First-principles data

Task: estimate the r²SCAN+rVV10 result for a zero-bias (short-circuit) capacitor with Mo(110) contacts on both faces of a P42/nmc Hf₀.₅Zr₀.₅O₂(100) layer (8 cation planes thick, ordered alloy, clamped to the polar phase's lattice, pseudocubic indices, fourfold axis in the plane along the polar phase's long axis, bcc Mo strained to fit the film, abrupt single-domain model) (remark: not checked against measurements).
Answer: out-of-plane electric field in the film (magnitude) 0.1 MV/cm

Q: What does PBEsol on r²SCAN+rVV10 geometries give for (001)-oriented polar orthorhombic HfO₂ (space group Pca2_1) between short-circuited titanium-terminated TiN(111) electrodes (8 cation layers, rock-salt TiN strained to match the film, abrupt interfaces, single domain, polarization referenced to cubic fluorite) (remark: not checked against measurements)?
A: The out-of-plane electric field in the film (negative if it opposes the polarization) is 0.0 MV/cm.

Task: estimate the r²SCAN+rVV10 result for a ferroelectric Pca2_1 HfO₂(001) film sandwiched between Ir(111) electrodes under short-circuit conditions (8 cation layers thick, fcc Ir strained to match the film, abrupt interfaces, single domain, polarization referenced to cubic fluorite) (remark: not checked against measurements; the electrode is strained by up to 6.4%).
Answer: out-of-plane electric field in the film (negative if it opposes the polarization) 0.2 MV/cm

Q: What does r²SCAN+rVV10 give for the Al(111)/wz-Al₀.₆₇Sc₀.₃₃N(0001)/Al(111) heterostructure under short-circuit conditions (8 cation planes thick, ordered alloy with zigzag chains of the rarer cation, fcc Al strained to fit the film, abrupt single-domain model, with 1/3 O added for each outermost cation at its top interface, polarized toward the top interface) (remark: not checked against measurements; an electrode reconstructed)?
A: The out-of-plane electric field in the film (negative if it opposes the polarization) is -0.7 MV/cm.

Q: What does r²SCAN+rVV10 give for a shorted MIM structure with cobalt-terminated CoAl(001) plates and a (001)-oriented P4mm BaTiO₃ insulator (16 cation planes thick, ending in TiO2 below and BaO above, CsCl-type CoAl strained to fit the film, abrupt single-domain model, polarized away from the top interface) (remark: not checked against measurements; sensitive to spin; carriers spilled into the film in r2SCAN+rVV10, so barriers and fields reflect a pinned band edge, not the interface)?
A: The out-of-plane electric field in the film (negative if it opposes the polarization) is -2.0 MV/cm.

Q: What does self-consistent HSE06 on r²SCAN+rVV10 geometries give for a short-circuited CoSi₂(001)/ZrO₂(001)/CoSi₂(001) capacitor with a ferroelectric Pca2_1 film and Si-terminated electrodes (single-domain film of 8 cation layers, abrupt interfaces, fluorite CoSi₂ coherently strained to the film, cubic fluorite as the polarization reference) (remark: not checked against measurements; a hybrid is unreliable in the metal)?
A: The out-of-plane electric field in the film (negative if it opposes the polarization) is 0.0 MV/cm.

Task: estimate the RPBE on r²SCAN+rVV10 geometries result for a short-circuited thin-film capacitor of (001)-oriented P4mm BaTiO₃ contacted by the LaO planes of two LaNiO₃(001) electrodes (17-cation-layer film, TiO₂ termination, LaNiO₃ (cubic perovskite) strained to the film lattice, abrupt monodomain model) (remark: not checked against measurements; carriers spilled into the film in r2SCAN+rVV10, so barriers and fields reflect a pinned band edge, not the interface).
Answer: out-of-plane electric field in the film (negative if it opposes the polarization) -2.5 MV/cm

Q: What does RPBE on r²SCAN+rVV10 geometries give for (111)-oriented polar orthorhombic Hf₀.₅Zr₀.₅O₂ (space group Pca2_1) between short-circuited nitrogen-terminated WN(0001) electrodes (idealized single-domain stack with sharp interfaces, ordered alloy film of 6 cation planes, its in-plane lattice imposed on WN (NiAs prototype), polarization taken as the change from cubic fluorite) (remark: not checked against measurements; an electrode reconstructed)?
A: The out-of-plane electric field in the film (negative if it opposes the polarization) is 3.8 MV/cm.

Task: estimate the RPBE on r²SCAN+rVV10 geometries result for a short-circuited thin-film capacitor of (001)-oriented P4mm BaTiO₃ contacted by the RuO₂ planes of two SrRuO₃(001) electrodes (17 cation planes thick, ending in BaO, cubic perovskite SrRuO3 strained to fit the film, abrupt single-domain model, with La in place of all the outermost cations at its top interface, polarized away from the top interface, reached by spontaneous reversal from the opposite polarity) (remark: not checked against measurements; sensitive to spin; a band edge is near the Fermi level in r2SCAN+rVV10, so carriers may spill into the film).
Answer: out-of-plane electric field in the film (negative if it opposes the polarization) -0.8 MV/cm

Q: What does RPBE on r²SCAN+rVV10 geometries give for (001)-oriented polar orthorhombic ZrO₂ (space group Pca2_1) between short-circuited tungsten-terminated WN(0001) electrodes (single-domain film of 8 cation layers, sharp interfaces, WN (NiAs structure) strained to the film lattice, P relative to cubic fluorite) (remark: not checked against measurements; the electrode is strained by up to 6.8%)?
A: The out-of-plane electric field in the film (negative if it opposes the polarization) is 0.0 MV/cm.

Task: estimate the RPBE on r²SCAN+rVV10 geometries result for the Pt(001)/wz-Al₀.₆₇Sc₀.₃₃N(0001)/Pt(001) heterostructure under short-circuit conditions (single-domain ordered-alloy slab with 8 cation planes, minority cations forming zigzag chains, fcc platinum strained to fit the slab, atomically abrupt interfaces) (remark: not checked against measurements; the electrode is strained by up to 5.8%).
Answer: out-of-plane electric field in the film (negative if it opposes the polarization) 1.1 MV/cm

Q: What does RPBE on r²SCAN+rVV10 geometries give for a short-circuited Pt(001)/PbTiO₃(001)/Pt(001) capacitor with a tetragonal P4mm film (9 cation planes thick, ending in TiO2, fcc Pt strained to fit the film, abrupt single-domain model) (remark: not checked against measurements; the film is so thin that its interfaces distort its middle; a band edge is near the Fermi level in r2SCAN+rVV10, so carriers may spill into the film)?
A: The out-of-plane electric field in the film (negative if it opposes the polarization) is -3.8 MV/cm.

Q: What does RPBE on r²SCAN+rVV10 geometries give for a short-circuited thin-film capacitor of (001)-oriented P4mm KNbO₃ contacted by the NbO₂ planes of two SrNbO₃(001) electrodes (17 cation planes thick, ending in KO, cubic perovskite SrNbO3 strained to fit the film, abrupt single-domain model, polarity named as it started) (remark: not checked against measurements; the film lost most of its polarization as it relaxed; sensitive to the k-mesh; carriers spilled into the film in r2SCAN+rVV10, so barriers and fields reflect a pinned band edge, not the interface; rough, as the potential in the film isn't linear)?
A: The out-of-plane electric field in the film (negative if it opposes the polarization) is 0.0 MV/cm.

Task: estimate the PBEsol in Quantum ESPRESSO on r²SCAN+rVV10 geometries result for a zero-bias junction of w-Al₀.₆₇Sc₀.₃₃N(0001) with C-terminated TaC(111) on both sides (ferroelectric: 8 cation layers, single domain, ordering: zigzag minority-cation chains, electrodes: rock-salt TaC strained to the ferroelectric, interfaces: abrupt) (remark: not checked against measurements).
Answer: out-of-plane electric field in the film (negative if it opposes the polarization) 2.2 MV/cm

Task: estimate the PBEsol on r²SCAN+rVV10 geometries result for a short-circuited Pt(001)/BaTiO₃(001)/Pt(001) capacitor with a tetragonal P4mm film (9 cation planes thick, ending in BaO, fcc Pt strained to fit the film, abrupt single-domain model) (remark: not checked against measurements; the film is so thin that its interfaces distort its middle).
Answer: out-of-plane electric field in the film (negative if it opposes the polarization) 1.4 MV/cm

Q: What does RPBE on r²SCAN+rVV10 geometries give for a shorted MIM structure with ruthenium-terminated RuAl(001) plates and a (001)-oriented P4mm KNbO₃ insulator (monodomain ferroelectric of 17 cation planes with NbO₂ terminations, CsCl-type RuAl epitaxially strained to it, atomically sharp interfaces) (remark: not checked against measurements; the electrode is strained by up to 5.8%; sensitive to the k-mesh; carriers spilled into the film in r2SCAN+rVV10, so barriers and fields reflect a pinned band edge, not the interface)?
A: The out-of-plane electric field in the film (negative if it opposes the polarization) is -2.4 MV/cm.

Q: What does LDA on r²SCAN+rVV10 geometries give for (001)-oriented polar orthorhombic ZrO₂ (space group Pca2_1) between short-circuited oxygen-terminated RuO₂(100) electrodes (8 cation planes thick, rutile RuO2 strained to fit the film, abrupt single-domain model, polarization counted from cubic fluorite, polarity named as it started) (remark: not checked against measurements; the film's middle turned into the tetragonal phase; an electrode reconstructed; sensitive to spin)?
A: The out-of-plane electric field in the film (negative if it opposes the polarization) is 0.4 MV/cm.

Q: What does RPBE on r²SCAN+rVV10 geometries give for a short-circuited Hf(0001)/wurtzite GaN(0001)/Hf(0001) capacitor (8 cation planes thick, hcp Hf strained to fit the film, single domain) (remark: not checked against measurements; an interface reacted)?
A: The out-of-plane electric field in the film (negative if it opposes the polarization) is 6.5 MV/cm.

Task: estimate the LDA on r²SCAN+rVV10 geometries result for a ferroelectric Pca2_1 Hf₀.₅Zr₀.₅O₂(001) film sandwiched between Cu(110) electrodes under short-circuit conditions (monodomain ordered-alloy ferroelectric 8 cation layers thick, fcc Cu constrained to its in-plane lattice, abrupt interfaces, polarization with respect to Fm-3m fluorite) (remark: not checked against measurements).
Answer: out-of-plane electric field in the film (negative if it opposes the polarization) 0.5 MV/cm

Q: What does LDA on r²SCAN+rVV10 geometries give for a short-circuited CoSi₂(001)/HfO₂(001)/CoSi₂(001) capacitor with a ferroelectric Pca2_1 film and Si-terminated electrodes (single-domain film of 8 cation layers, abrupt interfaces, fluorite CoSi₂ coherently strained to the film, cubic fluorite as the polarization reference) (remark: not checked against measurements; the electrode is strained by up to 5.6%)?
A: The out-of-plane electric field in the film (negative if it opposes the polarization) is -0.4 MV/cm.

Task: estimate the LDA on r²SCAN+rVV10 geometries result for a shorted capacitor of polar (Pca21) Hf0.5Zr0.5O2 (001) between Ag(111) electrodes (8 cation planes thick, ordered alloy, fcc Ag strained to fit the film, abrupt single-domain model, polarization counted from cubic fluorite) (remark: not checked against measurements).
Answer: out-of-plane electric field in the film (negative if it opposes the polarization) 0.8 MV/cm

Q: What does RPBE on r²SCAN+rVV10 geometries give for (001)-oriented polar orthorhombic Hf₀.₅Zr₀.₅O₂ (space group Pca2_1) between short-circuited titanium-terminated TiN(111) electrodes (abrupt monodomain MFM stack, ordered alloy of 8 cation layers, rs-TiN strained to the ferroelectric's lattice, P with respect to cubic fluorite) (remark: not checked against measurements; the film became distorted at an interface)?
A: The out-of-plane electric field in the film (negative if it opposes the polarization) is -1.7 MV/cm.

Task: estimate the PBEsol on r²SCAN+rVV10 geometries result for a ferroelectric Pca2_1 ZrO₂(001) film sandwiched between Ta(110) electrodes under short-circuit conditions (8 cation layers thick, bcc Ta strained to match the film, single domain with abrupt interfaces, polarization relative to cubic fluorite) (remark: not checked against measurements).
Answer: out-of-plane electric field in the film (negative if it opposes the polarization) 0.9 MV/cm

Task: estimate the r²SCAN+rVV10 result for a short-circuited thin-film capacitor of (001)-oriented P4mm PbTiO₃ contacted by the RuO₂ planes of two SrRuO₃(001) electrodes (17 cation planes thick, ending in PbO, cubic perovskite SrRuO3 strained to fit the film, abrupt single-domain model, with Ba in place of all the outermost cations at its top interface, polarized away from the top interface) (remark: not checked against measurements; sensitive to spin; a band edge is near the Fermi level in r2SCAN+rVV10, so carriers may spill into the film).
Answer: out-of-plane electric field in the film (negative if it opposes the polarization) -4.6 MV/cm

Task: estimate the RPBE on r²SCAN+rVV10 geometries result for a short-circuited Co(0001)/wurtzite GaN(0001)/Co(0001) capacitor (8 cation planes thick, hcp Co strained to fit the film, abrupt single-domain model) (remark: not checked against measurements; an electrode reconstructed).
Answer: out-of-plane electric field in the film (negative if it opposes the polarization) 2.6 MV/cm

Task: estimate the r²SCAN+rVV10 result for a short-circuited Rh(001)/KNbO₃(001)/Rh(001) capacitor with a tetragonal P4mm film (17 cation planes thick, ending in NbO2, fcc Rh strained to fit the film, abrupt single-domain model) (remark: not checked against measurements; sensitive to the k-mesh; carriers spilled into the film in r2SCAN+rVV10, so barriers and fields reflect a pinned band edge, not the interface).
Answer: out-of-plane electric field in the film (negative if it opposes the polarization) -2.0 MV/cm

Task: estimate the PBEsol on r²SCAN+rVV10 geometries result for a Pca2_1 HfO₂(111) ferroelectric capacitor with Rh(111) electrodes under short-circuit boundary conditions (6 cation layers thick, fcc Rh strained to match the film, abrupt interfaces, single domain, polarization referenced to cubic fluorite) (remark: not checked against measurements).
Answer: out-of-plane electric field in the film (negative if it opposes the polarization) 0.7 MV/cm

Q: What does TASK on r²SCAN+rVV10 geometries give for a ferroelectric Pca2_1 Hf₀.₅Zr₀.₅O₂(001) film sandwiched between W(110) electrodes under short-circuit conditions (8 cation planes thick, ordered alloy, bcc W strained to fit the film, abrupt single-domain model, polarization counted from cubic fluorite, with Nb in place of all the outermost cations and 1/2 O added for each outermost cation at its top interface, polarized toward the top interface) (remark: not checked against measurements)?
A: The out-of-plane electric field in the film (negative if it opposes the polarization) is 0.0 MV/cm.

Task: estimate the PBEsol on r²SCAN+rVV10 geometries result for a short-circuited RuAl(110)/Hf₀.₅Zr₀.₅O₂(001)/RuAl(110) capacitor with a ferroelectric Pca2_1 film (idealized single-domain stack with sharp interfaces, ordered alloy film of 8 cation planes, its in-plane lattice imposed on RuAl (CsCl prototype), polarization taken as the change from cubic fluorite) (remark: not checked against measurements).
Answer: out-of-plane electric field in the film (negative if it opposes the polarization) -0.7 MV/cm

Task: estimate the TASK on r²SCAN+rVV10 geometries result for a shorted capacitor of wurtzite AlN (0001) between O-ended IrO2(100) electrodes (8 cation planes thick, rutile IrO2 strained to fit the film, single domain) (remark: not checked against measurements; an electrode reconstructed; an interface reacted).
Answer: out-of-plane electric field in the film (negative if it opposes the polarization) -1.7 MV/cm

Q: What does TASK on r²SCAN+rVV10 geometries give for a zero-bias junction of w-AlN(0001) with N-terminated NbN(111) on both sides (8 cation monolayers, single-domain state, abrupt contacts to rs-NbN strained onto the film) (remark: not checked against measurements; an electrode reconstructed)?
A: The out-of-plane electric field in the film (negative if it opposes the polarization) is -6.6 MV/cm.

Task: estimate the RPBE on r²SCAN+rVV10 geometries result for a short-circuited Ag(001)/KNbO₃(001)/Ag(001) capacitor with a tetragonal P4mm film (17 cation planes thick, ending in KO, fcc Ag strained to fit the film, abrupt single-domain model) (remark: not checked against measurements; sensitive to the k-mesh; carriers spilled into the film in r2SCAN+rVV10, so barriers and fields reflect a pinned band edge, not the interface).
Answer: out-of-plane electric field in the film (negative if it opposes the polarization) -2.2 MV/cm